Simulation summary

We ran G0W0 with spin-orbit coupling on Zn₄TeSe₃ in P4̄3m, No. 215 and found that its calculated band gap Eg is 2.20 eV.